{"formula": "tetragonal Bi2 Ge2 Mg1", "sg": "I4/mmm", "xc": "r2SCAN+rVV10", "volume [Å³ per atom]": 26.1}
{"formula": "tetragonal N3 Sn1 Sr2 Y1", "sg": "P42/mcm", "xc": "r2SCAN", "volume [Å³ per atom]": 19.6}
{"formula": "orthorhombic Ga3 O6 Sc1", "sg": "Pna21", "xc": "r2SCAN", "volume [Å³ per atom]": 10.7}
{"formula": "rhombohedral N1 Sc2 Ta2", "sg": "R-3m", "xc": "r2SCAN", "volume [Å³ per atom]": 16.5}
{"formula": "Mn2IrPd2Be", "sg": "P4/mmm", "xc": "r2SCAN", "volume [Å³ per atom]": 13.2}
{"formula": "orthorhombic Fe1 Ga1 Mg1", "sg": "Pnma", "xc": "r2SCAN", "volume [Å³ per atom]": 15.4}
{"formula": "Ga2RuO6", "sg": "P-31m", "xc": "r2SCAN", "volume [Å³ per atom]": 9.9}
{"formula": "InAlO3", "sg": "P31c", "case": "no spin", "xc": "r2SCAN+U", "volume [Å³ per atom]": 10.6}
{"formula": "trigonal Cu2 S4 Zn3", "sg": "P3m1", "case": "no spin", "xc": "r2SCAN+rVV10", "volume [Å³ per atom]": 17.8}
{"formula": "triclinic Cr1 O7 Ru1 Sb1", "sg": "P-1", "xc": "r2SCAN+U+rVV10", "volume [Å³ per atom]": 10.5}
{"formula": "rhombohedral Nb1 O2 Sr1", "sg": "R-3", "xc": "r2SCAN", "volume [Å³ per atom]": 15.1}
{"formula": "V4BeB4", "sg": "I4/mmm", "xc": "r2SCAN", "volume [Å³ per atom]": 9.1}